Simulation summary

crystal & symmetry & functional & remark & result \\
\hline
Ni2Rh13 & P-1 & DFT (r2SCAN) & the magnetic order is undecided & largest atom-resolved magnetic moment 0.88 μB; saturation magnetization 0.24 T; unsigned degree of spin polarisation at E_F 1 %; energy of the lowest non-ferromagnetic order relative to the ferromagnetic state 8 meV per magnetic atom \\
ZnNiSi2O6 & C2/c & r²SCANh & the magnetic order is undecided & largest atom-resolved magnetic moment 1.72 μB; saturation magnetization 0.00 T; energy of the lowest non-ferromagnetic order relative to the ferromagnetic state -1 meV per magnetic atom \\
Ti6Fe7Al16 & Fm-3m & DFT (r2SCAN) & - & largest atom-resolved magnetic moment 2.12 μB; saturation magnetization 0.09 T; unsigned degree of spin polarisation at E_F 4 %; energy of the lowest non-ferromagnetic order relative to the ferromagnetic state -84 meV per magnetic atom \\
Zn4Fe4Rh3VO16 & C2/m & hybrid DFT (HSE06) & - & largest atom-resolved magnetic moment 4.05 μB; saturation magnetization 0.08 T; energy of the lowest non-ferromagnetic order relative to the ferromagnetic state -22 meV per magnetic atom \\